DFT results

At the LDA level, Al3 Ga3 Ir2 Rh4 in Pmmm (uniaxial strain ∥ [100]: +2.4%) (remark: doubtful: the average over energy may be far from the value at the Fermi level itself, and can even change the other way) shows a density of states N(E) averaged over approximately E$_{F}$ ± 0.4 eV of 0.346 states/eV per atom.
At the GGA-PBEsol level, C1 Fe1 Si1 in C2/m (treated as non-magnetic) shows a density of states N(E) averaged over approximately E$_{F}$ ± 0.4 eV of 0.603 states/eV per atom and an energy relative to the ferromagnetically initialized state of 19.47 meV per Fe atom.
At the HISS+SOC level, La4PtSeS2 in Imma (Imma order with 62% unlike pairs) shows a density of states N(E) averaged over approximately E$_{F}$ ± 0.4 eV of 0.495 states/eV per atom.
At the GGA-PBEsol level, Ir2Pt2Ni3Al7 in P4/mmm shows a density of states N(E) averaged over approximately E$_{F}$ ± 0.4 eV of 0.333 states/eV per atom, a G$_{Hill}$ of 79.66 GPa, a Young's modulus (Voigt–Reuss–Hill average) of 211.2 GPa, an elastic stiffness constant C$_{11}$ of 297.7 GPa, an elastic stiffness constant C$_{12}$ of 136.7 GPa and an elastic stiffness constant C$_{13}$ of 178.4 GPa.
According to r²SCAN, Ag1 Al4 Co2 Ir1 in C2 has a density of states N(E) averaged over approximately E$_{F}$ ± 0.4 eV of 0.450 states/eV per atom.
At the BEEF-vdW level, Lu1 Se2 in Pmmn shows a density of states N(E) averaged over approximately E$_{F}$ ± 0.4 eV of 0.149 states/eV per atom.
According to optB88-vdW, Au2 Ca3 Sb4 Zn2 in P$\bar{3}$m1 (+1.2% (0001) biaxial strain) has a density of states N(E) averaged over approximately E$_{F}$ ± 0.4 eV of 0.098 states/eV per atom.
According to GGA-PBEsol, Bi1 In1 Sb2 Te6 in C2 (Imm2 ordered phase, 67% dissimilar pairs) has a density of states N(E) averaged over approximately E$_{F}$ ± 0.4 eV of 0.452 states/eV per atom.